Task: estimate the DFT-PBEsol result for Ni$_{\mathrm{Pt}}$ in PtZn$_{7}$ [Fm$\bar{3}$m] (1 in 4).
Answer: energy of substitution 0.71 eV

Q: What does vdW-DF-C09 give for As$_{\mathrm{P}}$ (6-fold site) in MgFe$_{6}$P$_{4}$ [P$\bar{6}$m2] (1 in 12) (remark: doubtful: it includes the strain energy of another functional's geometry)?
A: The energy of substitution is 1.35 eV.

Task: estimate the r2SCAN+rVV10 result for Li substituting for Ti in corundum-type Ti2O3 [R-3c] (1 in 16).
Answer: energy of substitution 0.13 eV

Q: What does DFT-PBEsol give for Se$_{\mathrm{Sb}}$ (site 1 of 2) in hexagonal GeSb$_{4}$Te$_{7}$ (1 in 16) (remark: doubtful: it includes the strain energy of another functional's geometry)?
A: The energy of substitution is 1.22 eV.

Q: What does DFT-PBEsol give for P$_{\mathrm{O}}$ (site 1 of 2) in BaRh$_{4}$O$_{8}$ [R$\bar{3}$m] (1 in 16)?
A: The energy of substitution is 1.87 eV.

Task: estimate the PET-OMat-S (machine-learned potential) result for P$_{\mathrm{S}}$ (site 1 of 4) in TaSn$_{3}$S$_{8}$ [P2/m] (1 in 16) (remark: doubtful: it includes the strain energy of another functional's geometry).
Answer: energy of substitution 1.74 eV

Task: estimate the DFT (r2SCAN) result for Hf$_{\mathrm{Zr}}$ (14-fold site) in Zr$_{6}$FeSb$_{2}$ [P31m] (1 in 18).
Answer: energy of substitution 0.04 eV

Q: What does optB86b-vdW give for Ni$_{\mathrm{Rh}}$ in LaRhC$_{2}$ [P4$_{1}$] (1 in 8) (remark: doubtful: it includes the strain energy of another functional's geometry)?
A: The energy of substitution is 0.14 eV.

Task: estimate the revTPSS result for Sn substituting for Al in MgAlB4 [P6/mmm] (1 in 4) (remark: doubtful).
Answer: energy of substitution 3.25 eV

Task: estimate the PET-MAD-S 1.6 (machine-learned potential) result for Sc substituting for Hf in Hf2Pt9Zn [P4/mmm] (1 in 8).
Answer: energy of substitution 0.14 eV

Task: estimate the BEEF-vdW result for Pb$_{\mathrm{Sb}}$ (site 1 of 2) in Ca$_{8}$Sb$_{5}$Te [I$\bar{4}$] (1 in 10) (remark: doubtful: it includes the strain energy of another functional's geometry).
Answer: energy of substitution 1.51 eV

Q: What does DFT-PBEsol give for Hf substituting for Ta (site 2 of 2) in Ta3Mo8 [C2/m] (1 in 9)?
A: The energy of substitution is 0.20 eV.